First-principles data

## amorphous Al2O3/amorphous InGaZnO4 heterostructure, O atom (bonded to 3 Al at 1.77 to 1.95 Å; 2.9 Å from the defect's centre; 2.7 Å into the amorphous Al2O3 from the interface) at an O vacancy with added S (charge 0; 5.3 Å into the amorphous Al2O3 from the interface) in a stack
r2SCAN ΔSCF on HSE06 geometries results
remark: atoms' shifts narrowly missed their lab check; one small model of the interface
core-level O 1s binding-energy shift (relative to the same atom without the defect): -0.23 eV

## non-crystalline In-Ga oxide of metal composition In:Ga = 3:1, O atom (of a hydroxyl; neighbours In at 2.15 Å (which has 5 O), In at 2.34 Å (6 O), In at 2.37 Å (6 O); H at 0.975 Å; 0.98 Å from the defect) at interstitial H (charge -1; as a hydroxyl; nearest metals In at 2.5 Å, In at 2.5 Å, In at 2.8 Å, In at 3.0 Å and In at 3.3 Å)
HSE06 ΔSCF on r2SCAN geometries results
remark: a learned potential made the glass; it may ionize in a larger cell; metals trap two of the electrons, and in HSE06 such forms are almost never as stable as charge +1; includes a lasting rearrangement of the glass; without the cell's charged background, about 0.2 eV higher per unit of positive charge
core-level O 1s binding-energy shift (relative to its element's mean in the defect-free film): 1.57 eV

## α-Al2O3 (R-3c), La on Al's site next to a vacancy of Al, charge -3, atom: O with 2 Al at 1.72 to 1.80 Å and 1 La at 2.06 Å, 2.0 Å from the defect
HSE06 ΔSCF on r2SCAN geometries results
remark: such values missed their lab check
core-level O 1s binding-energy shift (relative to the perfect crystal): -2.59 eV

## SiO2/Si(111), O atom (bonded to 2 Si at 1.60 Å with an angle of 134°; 3.0 Å from the defect's centre; 5.2 Å into the amorphous SiO2 from the other interface) at interstitial H (charge -1; 6.0 Å into the amorphous SiO2 from the interface) in a stack
HSE06 ΔSCF results
remark: atoms' shifts narrowly missed their lab check; one small model of the interface
core-level O 1s binding-energy shift (relative to the mean line inside the amorphous SiO2 without the defect): -0.84 eV